* NaBiO2 [C2/c, monoclinic]: r2SCAN meta-GGA minimum eigenvalue of the hole effective-mass tensor 0.46 m_0, maximum eigenvalue of the hole effective-mass tensor 3.23 m_0, hole DOS mass 1.18 m_0, energy separation to the next band at the valence band maximum 0.71 eV, smallest separation ΔE_min to the next band for near-edge hole states 0.67 eV, depth of the highest opposite-spin valence state below the valence band maximum 0.00 eV
* HgCdSe2 [C2/c]: r2SCAN+rVV10 minimum eigenvalue of the hole effective-mass tensor 0.49 m_0, maximum eigenvalue of the hole effective-mass tensor 2.55 m_0, hole DOS mass 1.96 m_0, energy separation to the next band at the valence band maximum 0.17 eV, smallest separation ΔE_min to the next band for near-edge hole states 0.00 eV, depth of the highest opposite-spin valence state below the valence band maximum 0.00 eV
* CaMgZnBi2 [P3m1, trigonal]: a calculation of effective masses (r2SCAN on HSE06+D3's structure, without spin-orbit coupling) minimum eigenvalue of the hole effective-mass tensor 0.24 m_0, maximum eigenvalue of the hole effective-mass tensor 0.49 m_0, hole DOS mass 0.51 m_0, energy separation to the next band at the valence band maximum 0.00 eV, smallest separation ΔE_min to the next band for near-edge hole states 0.00 eV
* Tl4PbO3 [P3m1, trigonal]: r2SCAN meta-GGA minimum eigenvalue of the hole effective-mass tensor 1.17 m_0, maximum eigenvalue of the hole effective-mass tensor 1.73 m_0, hole DOS mass 7.94 m_0, energy separation to the next band at the valence band maximum 0.75 eV, smallest separation ΔE_min to the next band for near-edge hole states 0.59 eV, depth of the highest opposite-spin valence state below the valence band maximum 0.00 eV